Calculated properties

V10Ru (C2/m) (+1% biaxial strain in the (001) plane) was studied in DFT-HSE06, where its calculated band gap equals 0.00 eV.
Within HISS, triclinic ordered AgSn0.5Ge0.5SiP3 (#1) (P1 chemical order, 71% hetero-pairs) (remark: doubtful) is found to have a calculated band gap of 0.60 eV.
Within DD-r2SCANH, tetragonal ordered Hg0.2Zn0.8S0.6Se0.4 (#119) is found to have a calculated band gap of 2.05 eV.
Within DFT-HSE06, tetragonal Cu2MnZn (#123) (-0.5% equibiaxial strain in (001)) is found to have a calculated band gap of 0.00 eV.
Within HSE06+D3(BJ), monoclinic BCl5GeH3PSi (#11) (at a pressure of 1 GPa) is found to have a calculated band gap of 3.77 eV.
LaFeSi3 (I4mm) (-1.5% uniaxial strain along [110]) was studied in DFT-PBEsol, where its calculated band gap equals 0.00 eV.
rhombohedral CaCl6In2Pb (#146) was studied in r2SCAN0, where its calculated band gap equals 5.34 eV.
Within rev-vdW-DF2, tetragonal FeLuNO (#123) (parallel spins) is found to have a calculated band gap of 0.00 eV.
Within DFT-HSE06, K3AsP2 (C2/c) (+1.6% uniaxial strain along [100], other dimensions held) is found to have a calculated band gap of 1.19 eV.
Within DFT (LDA), NbS (P-6m2) is found to have a calculated band gap of 0.00 eV.
Within GW (G0W0@PBEsol), tetragonal I (#139) (at a pressure of 6 GPa) is found to have a calculated band gap of 0.00 eV. Experimentally, I (Cmce) at ambient pressure has a band gap of 1.3 eV.
Within DFT-HSE06, monoclinic AlAs2In2P (#6) is found to have a calculated band gap of 1.10 eV.
Within DFT-HSE06, orthorhombic Cr2Ta3W3 (#71) is found to have a calculated band gap of 0.00 eV.
Within DFT-HSE06, monoclinic AlCu6 (#12) (lattice parameters set to CoCu6 values) is found to have a calculated band gap of 0.00 eV.
Within DFT-PBEsol, tetragonal ordered Pd2CuIn0.5Ga0.5 (#139) is found to have a calculated band gap of 0.00 eV.
Within DFT-HSE06, orthorhombic GaNOZn (#29) (uniaxially strained by +3% along [100]) is found to have a calculated band gap of 2.57 eV.